formula; functional; remark; result
α-Co₂Si(101)/tetragonal tin dioxide (110) stack; r2SCAN+rVV10; this method failed a lab check: work of separation; work of separation 2.09 J/m2
trigonal Sb₂Te(0001)/cubic aluminum phosphide (110) stack; r2SCAN+rVV10; this method failed a lab check: work of separation; work of separation 0.46 J/m2
monoclinic Ba₂Bi₂O₅(011) on top of cubic scandium nitride (100); r2SCAN+rVV10 with HSE06 band edges; -; "VBO (Ba₂Bi₂O₅ relative to ScN) -1.63 eV; CBO (Ba₂Bi₂O₅ relative to ScN) 0.18 eV"
hexagonal PtSn(101̄1)/rhombohedral RbLuS₂(0001) stack; r2SCAN+rVV10; -; "d_min (film–substrate) 3.48 Å; dipole potential step across the interface 3.20 eV"
1L-molybdenum sulfide selenide/1L-platinum diselenide; r2SCAN+rVV10; -; "interlayer adhesion energy 16.09 meV Å⁻²; interlayer spacing 3.402 Å; interlayer dipole step 0.036 eV"
amorphous Si0.8Mg0.2O1.8 on InGaP2; r2SCAN; "a learned potential made the glass; this method failed its lab check"; "density of the dielectric 2.245 g/cm3; ε∞ of the gate dielectric 2.160"
cubic cobalt disilicide (110)/triclinic magnesium pyrovanadate (001) stack; r2SCAN+rVV10; -; "d_min (film–substrate) 1.70 Å; dipole potential step across the interface 0.52 eV"
vanadium(110) deposited on yttrium tantalate (010); r2SCAN+rVV10; -; interfacial separation 1.45 Å